Compound; Symmetry; Case; Theory; Remark; WF [eV]
PtAg₃ (11-20) surface; R-3m; 5.6 Å slab; DFT (PBEsol); -; 4.42
HfTi₂Se; -; (110) thin film, roughly 10 angstroms thick, using the ordered phase's crystallographic axes, outermost titanium atoms replaced by vanadium; r2SCAN meta-GGA; doubtful; 3.60
TiNb₃ (1 1 0) surface; Fm-3m; 18.4 Å slab; DFT (PBEsol); -; 4.60
CoAgAl₂ (1 1 0) surface; Fm-3m; 6.4 Å slab; DFT (PBEsol); -; 4.69
MoInO₄ (0 1 0) surface; Cmmm; 13.6 Å slab; r2SCAN meta-GGA; -; 4.93
NbSnS₂Se₂; C2/m; free-standing 2D crystal, 1 monolayer; r2SCAN+D3(BJ); -; 5.55
TiFe₂Al₅ (1 0 0) surface; I4/mmm; 3.9 Å slab; HSE06 hybrid DFT; -; 4.27
LaAs₂ (lanthanum diarsenide); P2₁/c; (0 1 0) surface, 3.4 Å slab; DFT (PBEsol); -; 3.50
Hf4C2SiGe; P-6m2; (11-20) surface, 4.9 Å film; HSE06 hybrid DFT; -; 3.25
MnFeAl₂ (1 1 0) surface; Fm-3m; 4.1 Å slab; HSE06 hybrid DFT; doubtful; 4.32
PdNi₆ (11-20) surface; R-3m; 3.8 Å slab; r2SCAN meta-GGA; -; 4.41
AlB2; P6/mmm; (10-11) surface, 6.1 Å film; optB88-vdW; -; 4.53
TiMo (0 1 0) surface; Pmmn; 11.0 Å slab; r2SCAN meta-GGA; -; 3.45
Mo₂Si₃C₅ (0 1 0) surface; Imm2; 7.6 Å slab; DFT (PBEsol); -; 5.16
Sr2BiF2; -; (101) film, about 8 Å thick (on the ordered crystal's own axes), with N for the outermost F; DFT (PBEsol); -; 3.72
RuB₂ (ruthenium diboride); -; (100) thin film, ca. 10 Å thick, outermost ruthenium exchanged for iron; HSE06 hybrid DFT; -; 4.98
ZrNi₂Sn (10-10) surface; P6₃/mmc; 11.0 Å slab; DFT (PBEsol); -; 3.79
HfTaNb₂S₈; C2/m; free-standing 2D crystal, 1 monolayer; rVV10; -; 5.62
Ti4TaRu3Al2; P4mm; (110) surface, 4.3 Å film; r2SCAN meta-GGA; -; 4.29
Cu₂NiO₃ (0 1 0) surface; Pmmn; 4.7 Å slab; r2SCAN meta-GGA; "not the ground state; doubtful"; 4.76
MoReSe4; Pmmn; sheet, 4 layers; r2SCAN+D3(BJ); -; 4.34
VGe₂ (vanadium digermanide); I4/mmm; (1 0 0) surface, 4.9 Å slab; r2SCAN meta-GGA; -; 4.67
Co₂AlGe₂; -; (0001) thin film, thickness: approx. 9 Å, indexing: ordered cell; r2SCAN meta-GGA; -; 4.80
AuSn₂Bi (11-20) surface; R3m; 6.4 Å slab; r2SCAN meta-GGA; -; 4.12
L21 ZrNi₂Ga (1 1 0) surface; -; 6.4 Å slab; DFT (PBEsol); -; 3.90
NbTi₂C₃ (10-10) surface; P-3m1; 10.7 Å slab; OFR2; -; 3.97
NbCrN; P4/nmm; (101) surface, 5.5 Å film; r2SCAN+rVV10; -; 4.30
YScPd₂Ga₂ (11-20) surface; P-3m1; 6.6 Å slab; vdW-DF3-opt1; -; 4.13
Ag₂Zn₃Ga₂ (1 0 0) surface; C2/m; 17.3 Å slab; r2SCAN+SOC; -; 4.31
V₄Fe₅Al (1 0 1) surface; P4/mmm; 11.1 Å slab; DFT (PBEsol); doubtful; 4.31
Sr₂Ni₄GeSi (10-10) surface; P-3m1; 7.0 Å slab; DFT (PBEsol); -; 3.28
V₂Pd₃ (1 1 0) surface; I4/mmm; 7.6 Å slab; DFT-LDA; doubtful; 4.43